Computed values

When interstitial Ga near the interface of amorphous HfO2 on amorphous InGaZn4O7 (0.1 Å into the amorphous HfO2 from interface 2, bonded to 5 O at charge +3, bonded to 5 O at charge +1) is calculated with HISS (remark: one site in one model; a metastable level in HSE06; the same calculation in HSE06 missed its lab check), the ε(+2/+1) − E_VBM, a-InGaZn4O7 is 2.70 eV.

When oxygen interstitial near the heterointerface of an amorphous Al2O3 film on amorphous InGaZn4O7 (0.1 Å into the amorphous Al2O3 from interface 1, bonded to 2 O at charge +2, bonded to 2 Al + 3 Zn at charge -2) is calculated with HSE (remark: one site in one model; not converged with the cell's size; its depth differs with its charge; this method missed its lab check), the ε(+2/0) − E_VBM, a-InGaZn4O7 is 1.08 eV, the thermodynamic transition level (+2/0), energy below the conduction band minimum of amorphous InGaZn4O7 is 1.39 eV, the ε(+2/0) − E_VBM, a-Al2O3 is 0.94 eV and the thermodynamic transition level (+2/0), energy below the conduction band minimum of amorphous Al2O3 is 4.49 eV.